DFT results

[r2SCAN meta-GGA] tetragonal MoSi₂ (#139), silver atom occupying a molybdenum lattice site (AgMo), rich limits set by the pure elements or spontaneous vacancies, ignoring other compounds (remark: not checked against measurements; may not be converged with the cell's size): solution energy (Mo-rich, Ag from bulk Ag) = 4.50 eV, solution energy (Si-rich, Ag from bulk Ag) = 3.09 eV
[RPBE on r²SCAN geometries] tetragonal TiAlN₂ (#141), tin atom occupying a titanium lattice site (SnTi), an ordered alloy (remark: not checked against measurements): solution energy (against bulk Sn and bulk Ti) = 6.09 eV
[r2SCAN meta-GGA] hexagonal Ru (#194), bound vacancy–carbon pair, C next to 5 Ru, including the vacancy's formation, C taken from CH4 with release of H2 (remark: not checked against measurements): solution energy (without zero-point energy) = 4.84 eV, solution energy (with zero-point energy) = 4.27 eV
[optB86b-vdW on r²SCAN geometries] tetragonal Ta₄N₃ (#139), aluminum interstitial (Alᵢ), an ordered alloy (remark: not checked against measurements): solution energy (against bulk Al) = 5.60 eV
[optB86b-vdW on r²SCAN geometries] orthorhombic TiSi₂ (#70), magnesium atom occupying a silicon lattice site (MgSi), rich limits set by the pure elements or spontaneous vacancies, ignoring other compounds (remark: not checked against measurements): solution energy (Ti-rich, Mg from bulk Mg) = 0.74 eV, solution energy (Si-rich, Mg from bulk Mg) = 1.56 eV
[r²SCAN on r²SCAN+rVV10 geometries] organosilica glass (SiCOH) with Si:CH3 = 3:2 (model composition Si₂₇C₁₈O₄₅H₅₄), one NH3 molecule, at one cell's lowest site, centred 2.44 Å from the nearest atom of the undisturbed glass, closest contact H to H 2.39 Å (remark: not checked against measurements; the glass is a bond-switching model): solution energy (from the free gas, negative if bound) = -0.20 eV
[PBEsol on r²SCAN geometries] IrO2 (P42/mnm), Al on O's site (remark: not checked against measurements): solution energy (against bulk Al and O2) = 2.55 eV
[RPBE on r²SCAN geometries] single interstitial Ir atom in a-Ti₃₅Al₁₅N₅₀, relaxed from the largest voids, mean over sites (remark: not checked against measurements; a learned potential made the glass): solution energy (against bulk Ir) = 1.03 eV
[HSE06 on r²SCAN geometries] single interstitial Ru atom in a-La₂Si₂O₇, charge +2, Fermi level at mid-gap, mean over cells' lowest sites (remark: not checked against measurements; a learned potential made the glass): solution energy (against a free Ru atom) = -3.10 eV
[r²SCAN+rVV10 on r²SCAN geometries] an extra Al atom in amorphous MgAl2O4, charge 0, mean over cells' lowest sites (remark: not checked against measurements; a learned potential made the glass; an electronic state is unsure): solution energy (against bulk Al) = 2.59 eV, solution energy (against a free Al atom) = -1.14 eV
[r2SCAN meta-GGA] CoSi2 (Fm-3m), Pt on Si's site (remark: not checked against measurements): solution energy (against bulk Pt and bulk Si) = 0.97 eV
[HSE06 on r²SCAN geometries] Co interstitial in carbon-doped oxide (SiCOH) with CH3:Si = 2:3, charge +1, Fermi level at mid-gap, mean over cells' lowest sites (remark: not checked against measurements; the glass is a bond-switching model): solution energy (against a free Co atom) = -1.55 eV
[RPBE on r²SCAN geometries] cubic NiAl (#221), tin atom occupying a nickel lattice site (SnNi) (remark: not checked against measurements): solution energy (against bulk Sn and bulk Ni) = 3.39 eV
[r²SCAN+rVV10 on r²SCAN geometries] gallium interstitial in hydrogenated SiCN glass, 21 at.% hydrogen, charge +3, Fermi level at mid-gap, mean over cells' lowest sites (remark: not checked against measurements; the glass is a bond-switching model; the guest binds to a flaw of the glass in some cells; the glass settled further in some cells): solution energy (against bulk Ga) = 2.59 eV, solution energy (against a free Ga atom) = -0.44 eV
[PBEsol on rescaled r²SCAN geometries] RuSi (Pm-3m), interstitial S, most stable site, S next to 2 Si and 4 Ru, S taken from S2 gas (remark: not checked against measurements; the small cell strains the interstitial, raising its energy): solution energy (without zero-point energy) = 5.52 eV, solution energy (with zero-point energy from r2SCAN) = 5.57 eV
[r2SCAN meta-GGA] TaSi2 (P6222), W on Ta's site, rich limits set by the pure elements or spontaneous vacancies, ignoring other compounds (remark: not checked against measurements): solution energy (Ta-rich, W from bulk W) = 0.73 eV, solution energy (Si-rich, W from bulk W) = -0.65 eV
[RPBE on r²SCAN geometries] orthorhombic NiSi (#62), manganese atom occupying a nickel lattice site (MnNi), rich limits set by the pure elements or spontaneous vacancies, ignoring other compounds (remark: not checked against measurements): solution energy (Ni-rich, Mn from bulk Mn) = 0.39 eV, solution energy (Si-rich, Mn from bulk Mn) = -0.53 eV
[r2SCAN meta-GGA] single Na impurity atom in low-density glassy SiO₂, charge 0, mean over cells' lowest sites (remark: not checked against measurements; the glass is a bond-switching model; charge or spin leaves the guest in some cells): solution energy (against bulk Na) = 0.73 eV, solution energy (against a free Na atom) = -0.35 eV
[RPBE on rescaled r²SCAN geometries] OsAl (Pm-3m), C trapped at a vacancy of Os, C next to 2 Al and 3 Os, including the vacancy's formation, C taken from diamond, removed Os referred to the pure element (remark: not checked against measurements): solution energy (without zero-point energy) = 2.59 eV
[RPBE on r²SCAN geometries] an extra Au atom in amorphous Ta50C25N25, relaxed from the largest voids, mean over sites (remark: not checked against measurements; a learned potential made the glass): solution energy (against bulk Au) = 1.50 eV
[r2SCAN meta-GGA] an extra Zn atom in amorphous Ta2O5, charge +2, Fermi level at mid-gap, mean over cells' lowest sites (remark: not checked against measurements; a learned potential made the glass): solution energy (against bulk Zn) = -1.79 eV, solution energy (against a free Zn atom) = -3.27 eV
[r2SCAN meta-GGA] single interstitial Ga atom in a-Ti₃₇Al₂₇C₃₆, relaxed from the largest voids, mean over sites (remark: not checked against measurements; a learned potential made the glass): solution energy (against bulk Ga) = 0.37 eV
[PBEsol on r²SCAN geometries] single interstitial Ru atom in a-Si₃N₄, charge +3, Fermi level at mid-gap, mean over cells' lowest sites (remark: not checked against measurements; a learned potential made the glass; the guest binds to a flaw of the glass in some cells): solution energy (against bulk Ru) = 5.47 eV, solution energy (against a free Ru atom) = -2.30 eV
[RPBE on r²SCAN geometries] cubic WN (#221), nickel atom occupying a tungsten lattice site (NiW), rich limits set by the pure elements or spontaneous vacancies, ignoring other compounds (remark: not checked against measurements): solution energy (W-rich, Ni from bulk Ni) = 2.31 eV, solution energy (N-rich, Ni from bulk Ni) = 1.84 eV
[rev-vdW-DF2 on r²SCAN+rVV10 geometries] non-crystalline AlN, one H2 molecule, at one cell's lowest site, centred 2.37 Å from the nearest atom of the undisturbed glass, closest contact H to N 2.21 Å (remark: not checked against measurements; a learned potential made the glass; for the intact gas, which may also react with the glass): solution energy (from the free gas, negative if bound) = 0.18 eV
[r²SCAN+rVV10 on r²SCAN geometries] Ba interstitial in hydrogenated amorphous silicon nitride (a-SiN:H, 20 at.% H), charge 0, mean over cells' lowest sites (remark: not checked against measurements; the glass is a bond-switching model): solution energy (against bulk Ba) = -2.63 eV, solution energy (against a free Ba atom) = -4.83 eV
[r²SCAN+rVV10] carbon-doped oxide (SiCOH) with one CH3 per Si (amorphous Si₂₂C₂₂O₃₃H₆₆ model), one NH3 molecule, at one cell's lowest site, centred 2.46 Å from the nearest atom of the undisturbed glass, closest contact H to O 2.27 Å (remark: not checked against measurements; the glass is a bond-switching model): solution energy (from the free gas, negative if bound) = -0.38 eV, zero-point correction to the solution energy = 0.05 eV
[rev-vdW-DF2 on r²SCAN+rVV10 geometries] Si₄₄N₆₂H₂₆ model of a-SiN:H with 20% hydrogen content, one H2O molecule, at one cell's lowest site, centred 2.06 Å from the nearest atom of the undisturbed glass, closest contact H to H 1.69 Å (remark: not checked against measurements; the glass is a bond-switching model; for the intact gas, which may also react with the glass): solution energy (from the free gas, negative if bound) = -0.55 eV
[PBEsol on r²SCAN geometries] tetragonal TiAl₃ (#139), molybdenum atom occupying a titanium lattice site (MoTi) (remark: not checked against measurements): solution energy (against bulk Mo and bulk Ti) = 0.20 eV
[PBEsol on rescaled r²SCAN geometries] cubic V (#229), oxygen interstitial (Oᵢ), most stable site, O next to 6 V, O taken from H2O with release of H2 (remark: the same calculation in r2SCAN missed its lab check on heats of solution; run without spin, though r2SCAN would give the crystal moments): solution energy (without zero-point energy) = -1.94 eV, solution energy (with zero-point energy from r2SCAN) = -2.14 eV
[r2SCAN meta-GGA] tetragonal Ti₂N (#136), silver interstitial (Agᵢ) (remark: not checked against measurements): solution energy (against bulk Ag) = 5.53 eV
[PBEsol on rescaled r²SCAN geometries] Ni3Al (Pm-3m), interstitial O, most stable site, O next to 4 Ni and 2 Al, O taken from O2 gas (remark: not checked against measurements; run without spin, though r2SCAN would give the crystal moments): solution energy (without zero-point energy) = -0.40 eV, solution energy (with zero-point energy from r2SCAN) = -0.37 eV